hybrid DFT (HSE06) predicts that a Si vacancy near the interface of SiO2 on 4H-SiC(1-100) (2.8 Å into the 4H-SiC from interface 1, at a site bonded to 4 C) (remark: one site in one model; this method missed its lab check) has a Franck–Condon level for -1 → -2 above the valence band top of 4H-SiC of 2.74 eV, a lattice relaxation energy following the vertical -1 → -2 transition of 0.47 eV, a Franck–Condon level for -2 → -1 above the valence band top of 4H-SiC of 1.86 eV, a lattice relaxation energy following the vertical -2 → -1 transition of 0.41 eV and a total mass-weighted displacement, -1/-2 of 1.4 amu^½ Å.